DFT results

r2SCAN meta-GGA run on tetragonal Mo2Co in #140 finished: bulk modulus B = 257 GPa
r2SCAN, for one domain at 0 K run on orthorhombic Mg2TaN3 in #36 finished: magnitude of the longitudinal piezoelectric coefficient d33 along c = 24.5 pC/N
HSE06 hybrid DFT run on rhombohedral MnFeTi2O6 in #146 finished: magnetic moment per atom = 0.1 μB/atom
r2SCAN+rVV10 with the gap of HSE06, with independent particles run on orthorhombic CsRbCd2MnTe4 in #46 finished: film extinction coefficient at 248 nm = 1.48, Re(ñ) of the film at 248 nm = 2.51
r2SCAN meta-GGA run on CoGe in P6/mmm finished: ΔEf = -0.1 eV/atom
r2SCAN meta-GGA run on hexagonal ScS (10-11) surface in #187 finished: surface energy γ = 0.9 J m-2
r2SCAN+rVV10 run on InAlAs2 in R3m finished: shear modulus μ = 35 GPa, Young's modulus (Y) = 90 GPa
HSE06 hybrid DFT run on rhombohedral (NH4)3Pb3BiTe4F4 in #160 finished: calculated band gap = 1.5 eV